DFT results

| Formula | System | Method | Remark | Result |
|---|---|---|---|---|
| bare W(110) | MoOF4 adsorbed, 1.13 nm² cell | r2SCAN+rVV10 | the adsorbed molecule has a nearly broken bond | molecular ΔE$_{ads}$ (negative for binding) -4.13 eV |
| cubic zinc-blende GaN with 25% of the cations substituted by Mg and 25% by Si | no applied stress, one SQS realization with cell contents Ga$_{24}$Mg$_{12}$Si$_{12}$N$_{48}$ | r2SCAN+rVV10 | not checked against measurements | lattice parameter a 4.448 Å |
| single N atom on a freestanding h-BN monolayer with one B vacancy | - | HSE06-D3(BJ) on r2SCAN+rVV10 geometries | barely checked against measurements | adsorption energy at the most favorable site (isolated-atom reference, positive if exothermic) 8.60 eV; energy relative to ½ N2 (at its deepest site) -3.73 eV; energy relative to an adatom on the pristine sheet (at its deepest site) -8.40 eV |
| w-AlN with mutually compensating cation and nitrogen vacancies (2.08% and 2.08% of the respective sublattices) | no applied stress or strain, modeled with an Al$_{47}$N$_{47}$ cell | HSE06 hybrid DFT | - | basal-plane static dielectric constant at fixed strain 7.74; static dielectric constant along c at fixed strain 9.82 |
| bare TiSi$_2$(001) in the C54 phase | MoO2Cl2 adsorbed on a full inhibitor layer of acetic acid (bound by AcOH → C2H3O2* + H*; 3.2 per nm²), cell footprint 1.57 nm² | transition-state theory on r2SCAN+rVV10 | not checked against measurements; the slab has a lower form; with estimated vibrations | Arrhenius activation energy E$_a$,des for desorption of the intact molecule, T = 400 °C 1.95 eV; log₁₀ of the Arrhenius prefactor for desorption of the intact molecule, in s⁻¹, at 400 °C 19.2; lg(k$_{des}$/s⁻¹), molecular desorption, T = 250 °C 0.4; lg(k$_{des}$/s⁻¹), molecular desorption, T = 400 °C 4.6; lg(k$_{des}$/s⁻¹), molecular desorption, T = 550 °C 7.3 |
| low-density amorphous structure of InGaZnO$_4$ at 5.53 grams per cubic centimetre | O atom (of a hydroxyl; neighbours Ga at 2.12 Å (which has 5 O), In at 2.23 Å (6 O), In at 2.27 Å (5 O); H at 0.964 Å; 0.96 Å from the defect) at interstitial H (charge +1; as a hydroxyl; nearest metals In at 2.6 Å, Ga at 2.6 Å, In at 3.0 Å, Ga at 3.0 Å and Zn at 3.5 Å), broadened by 1 eV, energy scale aligned to the experimental peak of ZnO | r2SCAN with half a core hole | not checked against measurements; a learned potential made the glass; includes a lasting rearrangement of the glass | O K-edge absorption cross section at the 1st of 3 peaks 1.29 Mb; cross section at the 2nd of 3 maxima in the O K-edge NEXAFS 0.67 Mb; O K-edge NEXAFS cross section at the 3rd of 3 maxima 0.81 Mb |
| hydrolytic cleavage of the silicon–oxygen bond of the SiO$_2$ model compound Si(OH)$_3$-OSi(OH)$_3$ by H$_3$O⁺ in aqueous acid | microsolvated by 3 extra waters, 1 mol/L etchant, associative route | ωB97M-V/SMD//B3LYP-D4 | this method missed its lab check; probably too high, as the hydronium must stay beside the bond | electronic part (gas phase) of the Gibbs activation barrier at 25 °C -48.9 kJ/mol; continuum solvation contribution to the Gibbs energy of activation at 25 °C 65.2 kJ/mol; zero-point energy contribution to the Gibbs free energy of activation at 25 °C 9.9 kJ/mol; thermal enthalpy correction to ΔG‡ (excluding ZPE) at 25 °C -5.1 kJ/mol; entropic component of the activation free energy (−TΔS, 25 °C) 65.6 kJ/mol |
| the gas-phase dissociation Rh(hfac)(CO)⁺ → Rh(hfac) + CO⁺ | hfac: hexafluoroacetylacetonato | ωB97M-V//ωB97X-D3(BJ) | not checked against measurements; a ground state's spin is unsure | dissociation energy at 0 K 7.72 eV |
| hydroxylated rutile-SnO$_2$(110) carrying 4.7 terminal OH nm⁻² and 4.7 bridging OH nm⁻² | reaction O-H* + MoO2Cl2 → O-MoO2Cl* + HCl (first ligand exchange), cell cross-section 1.29 nm² parallel to the surface | RPBE//r2SCAN+rVV10 | not checked against measurements; sensitive to the slab's thickness | adsorption energy before reaction (negative if bound) 0.43 eV; net reaction energy including product desorption, from separated reactants to separated products 0.39 eV; E(separated products, best site found) − E(separated reactants) 0.38 eV; reaction energy from separated reactants to adsorbed products, before desorption 0.77 eV; E$_{des}$ (product) -0.38 eV |
| clean (0001) surface of ruthenium | reaction [C3H7O]* + Hf(NMe2)4 → NMe2* + [C3H7O]Hf(NMe2)3 (Hf(NMe2)4 = tetrakis(dimethylamido)hafnium) at a full inhibitor layer of isopropanol (bound by iPrOH → C3H7O* + ½ H2; 3.8 per nm²), cell footprint 1.57 nm² | optB88-vdW//r2SCAN+rVV10 | not checked against measurements; the top may be a constrained point on the way into the layer | saddle-point energy relative to the isolated reactants 0.66 eV |
| cuprite (cuprous oxide) | F interstitial | r2SCAN with HSE06 band edges + a polaron self-interaction correction | a lower state may be missing; spin-orbit coupling matters here, and is left out; may be too deep | (-/0) acceptor level above the valence band 0.60 eV; (-/0) acceptor level below the conduction band 1.43 eV |
| a-Si$_3$N$_4$ slab terminated by NH$_2$ (4.3 nm⁻²) and NH (4.3 nm⁻²) | reaction Mo(CO)6 → Mo(CO)5* + CO at a full inhibitor layer of acetylacetone (enol) (bound by Hacac + NH2* → C5H7O2* + NH3; 3.4 per nm²), less one molecule per cell,, cell footprint 1.16 nm², gas pressure set to 10 Pa | transition-state theory on rev-vdW-DF2//r2SCAN+rVV10 | not checked against measurements; from a constrained structure, not a true saddle; its edge-sharing tetrahedra may be unusually reactive; one patch of a glass that a learned potential made; the slab has a lower form; with estimated vibrations | log₁₀ of the net reaction rate per surface site (s⁻¹) at 150 °C, side reactions ignored -19.5; log₁₀ of the net reaction rate per surface site (s⁻¹) at 250 °C, side reactions ignored -15.8; log₁₀ of the net reaction rate per surface site (s⁻¹) at 350 °C, side reactions ignored -13.3 |
| monoclinic gallium oxide | Fe interstitial, charge +1, 3 unpaired electrons, no free-carrier scattering, 1e20 defects/cm³, axes b < c < a | HSE06 (partly with r2SCAN force constants) + T-matrix and Boltzmann transport | the same calculation in r2SCAN missed its lab check on dopants that give free carriers; the defect's scattering is probably a little low; leaves out scattering by the defect's spin or reorientation; rough, as an atom is too loosely held to be harmonic | lattice thermal conductivity along the a axis at 300 K 9.42 W/m-K; lattice thermal conductivity along the b axis at 300 K 14.9 W/m-K; lattice thermal conductivity perpendicular to the ab plane at 300 K 12.9 W/m-K |
| atomic F adsorbed on bare CoSi2(111), ending in a Si-Co-Si trilayer | θ = 0.91 nm⁻² | vdW-DF2 | - | shortest bond length between an F atom of the adsorbate and an Si atom of the surface 1.65 Å |
| a-In–Ga–Zn–O with cation ratio In:Ga:Zn = 1:3:2 | O atom (neighbours Ga at 1.88 Å (which has 5 O), Zn at 2.01 Å (4 O), Zn at 2.02 Å (4 O), Ga at 2.07 Å (4 O); 2.43 Å from the defect) at interstitial H (charge -1; as H on metal; nearest metals Ga at 1.5 Å, Zn at 2.6 Å, Ga at 3.0 Å, Ga at 3.0 Å and Ga at 3.1 Å) | r2SCAN meta-GGA | not checked against measurements; a learned potential made the glass; usually not the lowest form at this charge; without the cell's charged background, about 0.2 eV higher per unit of positive charge; with the core hole its sign may differ | initial-state O 1s core-level binding energy shift relative to the O average in the defect-free film -0.06 eV; defect-induced initial-state shift in the O 1s binding energy of the same atom -1.00 eV |
| gas-phase reaction SiH3(SiMe3) → SiH3 + SiMe3 | - | ωB97M(2)//PBE0-D3(BJ) | - | bond dissociation enthalpy, ΔH_298 329.4 kJ/mol |
| SiGe (space group F-43m) doped with 3.7×10²⁰ cm⁻³ In occupying 1.56% of the Ge sublattice | ordered alloy host at its undoped r2SCAN lattice constants, with a periodic neutral impurity array | r2SCAN meta-GGA | not checked against measurements | Δ(E$_V$ − E$_F$) due to SOC for the undoped host with rigid bands at the same hole concentration p 0.053 eV |
| a-SiO$_2$ with an OH site density of 4.1 sites/nm² | RuO4 adsorbed on a full inhibitor layer of octylphosphonic acid (bound by OctPO3H2 + OH* → PC8H18O3* + H2O; 4.1 per nm²), less one molecule per cell,, cell footprint 1.45 nm² | rev-vdW-DF2//r2SCAN+rVV10 | not checked against measurements; one patch of a glass that a learned potential made; the reference layer relaxed to a lower form; the slab has a lower form | molecular ΔE$_{ads}$ (negative for binding) -0.48 eV |
| H-covered Si(001)-(2×1) whose reaction site has one P atom directly underneath | reaction Si3H8(g) + H* → SiH3* + Si2H6(g) (exchange with a surface group; the molecule's Si atom gives one of its own H atoms to the leaving group, and takes the surface's) at a surface Si atom, cell cross-section 2.36 nm² parallel to the surface | r2SCAN+rVV10 | other bonds change too | change in zero-point energy from the separated reactants to the separated products 0.00 eV |
| CHI$_2$⁻ + Cl dissociation channel of electron attachment to an isolated CHClI$_2$ molecule | - | ωB97M-V//ωB97X-D3(BJ) | not checked against measurements | 0 K thermochemical limit for the reaction 1.25 eV |
| amorphous In$_2$O$_3$ | In atom (bonded to 5 O; 3.79 Å from the defect) at interstitial H (charge -1; as a hydroxyl; nearest metals In at 2.6 Å, In at 2.7 Å, In at 3.0 Å, In at 3.1 Å and In at 3.2 Å) | r2SCAN meta-GGA | such values missed their lab check, which had only other elements; a learned potential made the glass; it may ionize in a larger cell; metals trap two of the electrons, and in HSE06 such forms are almost never as stable as charge +1; includes a lasting rearrangement of the glass | QCC C_Q for In-115 202 MHz; η$_Q$ 0.87 |
| HfO$_2$ (amorphous, 6.7 surface OH per nm²) | O atom (bonded to C, and to Hf of the surface) of intact adsorbed EtCOOH, θ = 0.84 nm⁻² | PBEsol ΔSCF on r2SCAN+rVV10 geometries | not checked against measurements; one small patch, and a learned potential made the glass | core-level O 1s binding-energy shift (relative to O bonded to C in gaseous EtCOOH) -0.85 eV |
| gas-phase reaction MoOBr4 + NH3 → MoOBr3(NH2) + HBr | - | ωB97M-V | not checked against measurements; the program warned about an electronic state; the barrier from the reactants' complex may be much higher | enthalpy of activation at 298 K (one step, relative to separated reactants) 49.6 kJ/mol; Gibbs free energy of activation at 298 K and 1 bar (one step, relative to separated reactants) 94 kJ/mol; Gibbs free energy of activation at 500 K and 1 bar (one step, relative to separated reactants) 126 kJ/mol; Gibbs free energy of activation at 700 K and 1 bar (one step, relative to separated reactants) 157 kJ/mol; ΔS^‡ of the elementary step at 298 K and 1 bar, vs. separated reactants -150 J/(mol K) |
| zinc-blende Si$_{0.5}$Ge$_{0.5}$ | C interstitial, an ordered alloy, charge +1, C2v symmetry, local vibrational mode: the 3rd highest of 4, mostly of atoms other than the defect's C | HSE06 at r2SCAN's lattice | - | harmonic frequency calculated in the 64-atom host supercell with one k-point 439 cm-1 |